Q: What does DD-PBE0 on HSE06 geometries give for Mg on Ga's site next to Mg on Ga's site in wurtzite GaN in P63mc (charge -1, spin 1/2, about Cs symmetry, nucleus: Ga with 4 N at 1.92 to 1.97 Å, 4.53 Å from the atom with the most spin, mean of 2 alike)?
A: The ⁶⁹Ga quadrupolar coupling constant CQ is -8.28 MHz and the spin-up minus spin-down electron count in the atom's Voronoi cell is 0.001 electrons.